Compound  Symmetry  Case  Theory  Remark  Substitution energy [eV]
tetragonal zirconium ruthenium platinum silicide (Zr2RuPt3Si4)  P-4m2, No. 115  Ta-on-Zr substitution, 1 in every 8 substituted  r2SCAN+SOC  doubtful: it includes the strain energy of another functional's geometry  1.99
H-phase AlTi2C  -  Bi-on-Ti substitution, 1 in every 16 substituted  DFT-r2SCAN  -  5.42
α′-Ag3In  Pm-3m  Bi substituting for Ag, 1 in 24  PET-OMat-S (machine-learned potential)  -  0.70
tetragonal Mg9InSn2 intermetallic  P4/mmm, No. 123  Tl-on-In substitution, 1 in every 4 substituted  PET-OMat-S (machine-learned potential)  -  0.14